Calculated properties

At the DD-PBE0 on HSE06 geometries level, the V(N)-V(Si) complex in sinoite (disilicon dinitride oxide) (charge +1, spin 1, about C1 symmetry, nucleus: N with 1 N at 1.40 Å and 2 Si at 1.87 to 1.93 Å, 3.67 Å from the atom with the most spin) shows an isotropic ¹⁴N hyperfine coupling a of 10.7 MHz, an axial ¹⁴N hyperfine coupling b (A∥ = a + 2b) of 11.1 MHz, a quadrupole coupling eQVzz/h of ¹⁴N of 4.11 MHz and a net spin on the atom (in its Voronoi cell) of 0.413 electrons.
According to transition-state theory on HSE06-D3(BJ)//r2SCAN+rVV10, the reaction SiMe3(NMe2) → SiMe3* + NMe2* (SiMe3(NMe2) = (dimethylamino)trimethylsilane) on monoclinic ZrO2(-111), hydroxylated (4.5 bridging OH per nm²) (1.33 nm² cell, gas at 10 Pa) (remark: r2SCAN+rVV10 missed its lab check on sticking probabilities; includes a rearrangement of the surface; the product can fall back, so it assumes a further step that takes 1 s; the saddle may be that of another motion; with estimated vibrations) has a log10 of the net rate per site in s⁻¹, ignoring competing reactions (150 °C) of -4.5, a log10 of the net rate per site in s⁻¹, ignoring competing reactions (250 °C) of -5.6, a log10 of the net rate per site in s⁻¹, ignoring competing reactions (350 °C) of -7.2 and a log10 of the net rate per site in s⁻¹, ignoring competing reactions (450 °C) of -8.4.
At the r²SCAN level, an O atom (bonded to 3 In and 1 Zn; 2.99 Å from the defect) at an O vacancy (charge 0; the missing O was bonded to 3 In; nearest metals In at 1.7 Å, In at 1.8 Å, In at 2.8 Å, In at 3.3 Å and In at 3.7 Å) in amorphous InZnO_x (In/Zn = 2/1) (remark: not checked against measurements; a learned potential made the glass; with the core hole its sign may differ) shows an initial-state O 1s binding-energy shift (relative to its element's mean in the defect-free film) of 0.04 eV and an initial-state O 1s binding-energy shift (relative to the same atom without the defect) of 0.08 eV.
At the transition-state theory on optB88-vdW//r2SCAN+rVV10 level, the reaction Hf(MeCp)2Me(OMe) → C14H19HfO* + H* (by C-H scission; Hf(MeCp)2Me(OMe) = methoxo(methyl)bis(methylcyclopentadienyl)hafnium) at a full inhibitor layer of pyridine (bound by pyridine → pyridine*; 2.5 per nm²), less one molecule per cell, on clean Ru(0001) surface (1.57 nm² cell, gas at 10 Pa) (remark: not checked against measurements; an unconfirmed saddle; assumes that the H is carried off; with estimated vibrations) shows a log10 of the net rate per site in s⁻¹, ignoring competing reactions (150 °C) of 4.1, a log10 of the net rate per site in s⁻¹, ignoring competing reactions (250 °C) of 4.1 and a log10 of the net rate per site in s⁻¹, ignoring competing reactions (350 °C) of 4.0.
At the DD-PBE0 on HSE06 geometries level, a vacancy of O next to a vacancy of Zr in HfZrO4 (Pc) (polar orthorhombic phase, Hf and Zr in alternate (001) planes, charge -1, spin 1/2, on the O site with 1 Hf and 2 Zr at a mean 2.11 Å, about C1 symmetry, nucleus: Zr with 8 O at 2.04 to 2.73 Å, 2.73 Å from the atom with the most spin) (remark: this charge is never the stable one; the isotropic part is numerically unsure by about 3 MHz; the isotropic part lacks core polarization) shows an isotropic ⁹¹Zr hyperfine coupling a of 4.50 MHz.
According to ωB97M-V//ωB97X-D3(BJ), gaseous HfEt(NMe2)2⁻ (anion of: bis(dimethylamido)(ethyl)hafnium) (remark: more diffuse functions might bind the anion more) has a ground-state spin multiplicity of 1.
According to ωB97M-V/C-PCM//B3LYP-D4, Ge–Si bond cleavage in Ge(SiH3)(OH)2-SiH3 (a cluster model of SiGe) by HF2⁻ in aqueous solution (4 further explicit waters, etchant at 1 mol/L, an alternative to the lowest path found, associative path) (remark: this method missed its lab check; ωB97M-V's barriers for Ge and SiGe are far above those from measured etch rates) has a Gibbs energy barrier at 25 °C (largest rise from the reactants or any minimum reached first) of 133.1 kJ/mol.
At the HSE06 on r2SCAN geometries level, an O atom (bonded to 1 In, 2 Ga and 1 Zn; 3.52 Å from the defect) at interstitial H (charge +1; as a hydroxyl; nearest metals Zn at 2.5 Å, Ga at 2.5 Å, In at 2.6 Å, Ga at 2.7 Å and In at 2.8 Å) in amorphous indium gallium zinc oxide with an atomic ratio of In:Ga:Zn = 2:1:1 (remark: such values missed their lab check; a learned potential made the glass) shows a quadrupole coupling C_Q of ¹⁷O of -3.85 MHz.
According to HSE06-D3(BJ)//r2SCAN+rVV10, the reaction Co(hfac)2* → Co vacancy + Co(hfac)2(g) at a top Co atom (originally bonded to 5 Cl) on CoCl2 (10-14) (1.49 nm² cell) (remark: not checked against measurements; another spin state is close in energy; crowded by its periodic images) has a desorption energy of the etch product of 1.45 eV.
According to PBE0-D3(BJ), the gas-phase reaction RhCp(CO)(N2) → RhCp(N2) + CO has a Rh-C distance to the leaving ligand in the reactant of 1.838 Å, a total Wiberg-Mayer bond order to the leaving ligand of 1.08, a relaxed force constant of the bond that breaks of 336 N/m, a Bader charge on the leaving ligand in the reactant of -0.17 e and an electronic dissociation energy to unrelaxed fragments of 245 kJ/mol.
At the LAK on r2SCAN geometries level, an O atom (bonded to 1 In and 2 Ga; 3.79 Å from the defect) at interstitial H (charge -1; as H on metal; nearest metals Zn at 1.7 Å, In at 2.2 Å, In at 2.2 Å, Ga at 2.9 Å and In at 3.3 Å) in low-density amorphous InGaZnO4 (4.75 g/cm³) (remark: such values missed their lab check; a learned potential made the glass; usually not the lowest form at this charge; includes a lasting rearrangement of the glass) shows a quadrupole coupling C_Q of ¹⁷O of 5.53 MHz.
According to DD-RSH-CAM, the Ti(i) defect in rhombohedral aluminium fluoride (remark: a lower state may be missing; the guest may have taken a host atom's site; the carriers may be the host's own; a charge may not be stable; this method missed its lab check) has a highest stable charge of 4 e.
At the HSE06 level, the P(Si)-V(N) complex in β-silicon nitride (charge -1, spin 1/2, on the N site with 3 Si at a mean 1.74 Å, about C1 symmetry, nucleus: Si with 3 N at 1.80 to 1.81 Å, 2.69 Å from the atom with the most spin) (remark: this charge is never the stable one; the isotropic part lacks core polarization) shows an isotropic ²⁹Si hyperfine coupling a of -425 MHz and an axial ²⁹Si hyperfine coupling b (A∥ = a + 2b) of -20.7 MHz.
According to ωB97M-V//ωB97X-D3(BJ), the gas-phase dissociative ionization e⁻ + BH(NMe2)2 → B(NMe2)2⁺ + H + 2 e⁻ (remark: not checked against measurements) has a thermochemical threshold energy at 0 K of 9.38 eV.
According to ωB97M-V//ωB97X-D3(BJ), V–H bond scission on electron attachment to gas-phase VH giving V⁻ and neutral H (remark: not checked against measurements) has a thermochemical threshold energy at 0 K of 2.04 eV.
According to LAK on r2SCAN geometries, a Zn atom (bonded to 4 O; 2.23 Å from the defect) at interstitial H (charge +1; as a hydroxyl; nearest metals Zn at 2.2 Å, Zn at 2.3 Å, Zn at 2.4 Å, In at 2.8 Å and In at 2.9 Å) in amorphous indium gallium zinc oxide with an atomic ratio of In:Ga:Zn = 5:1:6 (remark: such values missed their lab check; a learned potential made the glass) has a quadrupole coupling C_Q of ⁶⁷Zn of 16.9 MHz.